DD-RSH-CAM run on alpha-Si₃N₄, vanadium-on-Si substitution, on the 6c site with 4 N neighbours at a mean 1.74 Å (remark: this method missed its lab check on levels) finished: emission width at 300 K (electron capture at charge 0) = 0.73 eV
DD-RSH-CAM run on 4H-SiC, Sn_C, on the 2b site with 4 Si neighbours at a mean 1.88 Å finished: emission width at 300 K (electron capture at charge +1) = 0.44 eV
DD-RSH-CAM run on anatase (TiO₂), Sn_Ti (remark: a charge may not be stable) finished: emission width at 300 K (electron capture at charge +1) = 0.78 eV